Formula & Case & Theory & Remark & Result \\
\hline
distorted cubic TaN(100) without adsorbates & surface Ta atom (bonded to 5 N, and to 2 C of the adsorbate; 0.7 Å below the adsorbate-free surface's top heavy atom) beside intact adsorbed CoCp2, at a coverage of 0.65/nm² & PBEsol ΔSCF on r2SCAN+rVV10 geometries & its lab check passed, but had no case like this; the thin slab distorts; the surface is metastable, as it has a lower form; partly dissociated, with a bond stretched by over 18%; the slab is probably too thin, so it may be 0.4 eV off; its calibration, in a metal, may not carry over & Ta 4f7/2 binding energy (referenced to the Fermi level, calibrated to one measured line) 23.77 eV \\
Ta(110) (clean surface) & surface Ta atom (bonded to 10 Ta, and to C and Ru of the adsorbate; level with the adsorbate-free surface's top heavy atom; one of 3 alike) beside the adsorbed product of the step Ru(dmbd)(CO)3 → Ru(dmbd)(CO)2* + CO* (dmbd = 2,3-dimethylbutadiene), at a coverage of 0.81/nm² & PBEsol ΔSCF on r2SCAN+rVV10 geometries & its lab check passed, but had no case like this; the product may have lower forms & Ta 4f7/2 binding energy (referenced to the Fermi level, calibrated to one measured line) 21.98 eV; Ta 4f7/2 binding energy shift relative to the substrate peak 0.41 eV \\